monoclinic HfO2 [P21/c], P on O's site, charge 0, spin 1/2, on the O site with 3 Hf at a mean 2.08 Å, about C1 symmetry
functional: r²SCAN on HSE06 geometries
remark: this charge is never the stable one
combined contribution of all hafnium atoms to the net spin magnetisation: 0.09 electrons
combined contribution of all oxygen atoms to the net spin magnetisation: 0.30 electrons
combined contribution of all phosphorus atoms to the net spin magnetisation: 0.61 electrons